First-principles data

Calculations on a Cu atom occupying a Ca lattice site (Cu_Ca) in brownmillerite Ca2Al2O5 (1 of 8 replaced) with r2SCAN (remark: doubtful) yield a calculated width of the largest electronic gap close to EF of 2.810 eV.
With optPBE-vdW, we obtain for a Rh atom occupying an In lattice site (Rh_In) in Ti2InN MAX phase (1 of 8 replaced) a DOS near EF (about ±0.4 eV) of 0.536 states/eV per atom.